Calculated properties

Formula  Symmetry  System  Theory  Remark  me* [mₑ]  experimental value
C₁₀F₈  P2₁/c, No. 14  at 0.5 GPa  r²SCAN+D3(BJ)  doubtful  6.84  -
ZrCaO₃  I4/mcm, No. 140  -  GGA-PBEsol  -  0.87  -
C₆H₁₆Al₂Cl₄N₂  P-1, No. 2  at 1 GPa  rVV10  -  0.97  -
PbCs₂Te₂  Ibam, No. 72  -  GGA-PBEsol  doubtful  1.24  -
Sr2PbSb2  Cmc21  -  GGA-PBEsol  doubtful: the gap is so narrow that the bands may be inverted  0.41  -
BiSrCs  P4/nmm, No. 129  -  r2SCAN meta-GGA  -  0.19  -
rhombohedral GaLaO₃  R-3c, No. 167  [0001], [1-100] shear strain component = +5.4%  OFR2  -  0.47  -
C₅H₅ClISb  P2₁/m, No. 11  -  DFT-LDA  -  1.01  -
KFr₃Br₄  Cmmm, No. 65  uniaxial [010] strain of +1.5%  r2SCAN meta-GGA  -  0.36  -
Ca2SiO4  P21/m  -  revTPSS  -  0.50  -
C₅H₁₂Te₄  I-4, No. 82  -  HSE06 hybrid DFT  -  0.95  -
V₂Se₅  Pmmn, No. 59  -  TASK  -  1.00  -
ordered Ba₂AuAs₀.₅P₀.₅  P2/m, No. 10  -  GGA-PBEsol  doubtful  0.24  -
Sn₃Nb₂S₁₀  C2/m, No. 12  [010], [100] shear strain component = +1.5%  r²SCAN+D3(BJ)  -  0.94  -
Nb₂O₅  Pmma, No. 51  -1% (001) biaxial strain  r2SCAN meta-GGA  -  0.56  unstrained Nb2O5 (phase not stated): electron mass 3 m_e (density-of-states)
alpha-cristobalite GeO₂  -  -2.4% strain along the [110] axis, no transverse cell relaxation  r2SCAN meta-GGA  -  0.44  -
BiInRb₂Br₆  Fm-3m, No. 225  -  MGGAC  -  0.20  -
NbLiO₂  P6₃/mmc, No. 194  uniaxial [1-100] strain of +1.5%  mTASK  -  1.27  -
C₂₀Cl₁₄N₄  P-1, No. 2  at 3 GPa  r²SCAN+D3(BJ)  -  1.65  -
MgHg2ZnTe4  I-4  -  r2SCAN meta-GGA  -  0.09  -
ordered Zn₀.₇₅Cd₀.₂₅GeAs₁.₅Sb₀.₅  P1, No. 1  -  r2SCAN meta-GGA  doubtful: the gap is so narrow that the bands may be inverted  0.02  -
C₁₀H₉BrClNO₂  P2₁, No. 4  at 8 GPa  rVV10  doubtful: the cell isn't fully relaxed  2.14  -
21R-SiC  R3m  +2.25% shear strain between [1-100] and [11-20]  r2SCAN meta-GGA  -  0.48  unstrained SiC (alpha, wurtzite, P63mc): electron mass 0.6 m_e (300 K)
C₁₅H₁₅N₃O₂  P-1, No. 2  at 3 GPa  HSE06+D3(BJ)  -  2.05  -